AMSET without the carriers' screening of phonons (r2SCAN's bands fitted to HSE06's, with spin-orbit coupling) predicts that schafarzikite-type MgSb₂O₄ (temperature: 900, bands: hse06, carriers: electrons, doping: 19) has a mobility of electrons at 900 K by AMSET of 2 cm²/(V s), a mobility of electrons at 900 K by AMSET along the second-best axis of 1 cm²/(V s), a share of polar phonons in the pure crystal's scattering of electrons at 900 K of 94 %, a rate at which polar phonons scatter electrons in the pure crystal at 900 K of 671.2 per ps, a mobility with 10¹⁹ electrons per cm³ at 900 K by AMSET of 2 cm²/(V s) and a conductivity with 10¹⁹ electrons per cm³ at 900 K by AMSET of 3 S/cm.
AMSET without the carriers' screening of phonons (r2SCAN's bands fitted to HSE06's, with spin-orbit coupling) predicts that Na₆LaSb₃ (R3̄m) has a mobility of electrons at 900 K by AMSET of 6 cm²/(V s), a peak power factor with electrons at 900 K by AMSET of 8.1 μW/(cm K²), a Seebeck coefficient with 10¹⁹ electrons per cm³ at 900 K by AMSET of -287 μV/K, a peak figure of merit with electrons at 900 K for an assumed lattice of 0.56, a mobility of electrons at 900 K by AMSET along the second-best axis of 9 cm²/(V s) and a rate at which polar phonons scatter electrons in the pure crystal at 900 K of 391.2 per ps.